{"compound": "α-AlF3(01-12) at its fivefold site", "system": "ligand transfer F* + Al(C2H5)3 → C2H5* + AlF(C2H5)2, which hands C2H5 to a top Al atom (originally bonded to 5 F), 1.92 nm² cell", "method": "rev-vdW-DF2//r2SCAN+rVV10", "remark": "not checked against measurements", "energy of the most stable bound state found, relative to the separated reactants [eV]": -2.11}
{"compound": "amorphous HfOF2", "system": "ligand transfer F* + SiHCl(CH3)2 → Cl* + SiHF(CH3)2, which hands Cl to a top Hf atom (originally bonded to 6 F), 1.39 nm² cell", "method": "r2SCAN+rVV10", "remark": "not checked against measurements; one site of one small amorphous model", "energy of the most stable bound state found, relative to the separated reactants [eV]": -1.41, "ΔE from the most strongly bound state found to the isolated products [eV]": 1.28}
{"compound": "InF3(01-12) facet", "system": "ligand transfer F* + AlCl3 → Cl* + AlFCl2, which hands Cl to a top In atom (originally bonded to 6 F), 1.17 nm² slab cell", "method": "RPBE//r2SCAN+rVV10", "remark": "not checked against measurements", "energy of the most stable bound state found, relative to the separated reactants [eV]": -1.68, "ΔE from the most strongly bound state found to the isolated products [eV]": 1.25}
{"compound": "GaF3(01-12), fivefold site", "system": "ligand transfer F* + AlCl3 → Cl* + AlFCl2, which hands Cl to a top Ga atom (originally bonded to 5 F), 2.01 nm² slab cell", "method": "r2SCAN+rVV10", "remark": "not checked against measurements", "energy of the most stable bound state found, relative to the separated reactants [eV]": -3.13}
{"compound": "HfF4(100) facet", "system": "ligand transfer F* + SiCl3(CH3) → Cl* + SiFCl2(CH3), which hands Cl to a top Hf atom (originally bonded to 6 F), 1.52 nm² slab cell", "method": "RPBE//r2SCAN+rVV10", "remark": "not checked against measurements", "energy of the most stable bound state found, relative to the separated reactants [eV]": 0.20, "ΔE from the most strongly bound state found to the isolated products [eV]": -0.29}
{"compound": "β-ZrF4 (100) facet", "system": "ligand transfer F* + SiCl(CH3)3 → Cl* + SiF(CH3)3, which hands Cl to a top Zr atom (originally bonded to 6 F), 1.54 nm² slab cell", "method": "RPBE//r2SCAN+rVV10", "remark": "not checked against measurements", "energy of the most stable bound state found, relative to the separated reactants [eV]": 0.08, "ΔE from the most strongly bound state found to the isolated products [eV]": -0.03}
{"compound": "GaN(0001):F (3 F per 4 top Ga)", "system": "ligand transfer F* + Si(CH3)4 → CH3* + SiF(CH3)3, which hands CH3 to a top Ga atom (originally bonded to 3 N and 3 F), 1.40 nm² slab cell", "method": "rev-vdW-DF2//r2SCAN+rVV10", "remark": "not checked against measurements; the polar slab has an unscreened field", "energy of the most stable bound state found, relative to the separated reactants [eV]": -1.91}
{"compound": "sixfold-coordinated site on ScF3(100)", "system": "ligand transfer F* + SiCl4 → Cl* + SiFCl3, which hands Cl to a top Sc atom (originally bonded to 6 F), 1.62 nm² slab cell", "method": "r2SCAN+rVV10", "remark": "not checked against measurements", "energy of the most stable bound state found, relative to the separated reactants [eV]": -1.32, "ΔE from the most strongly bound state found to the isolated products [eV]": 0.82}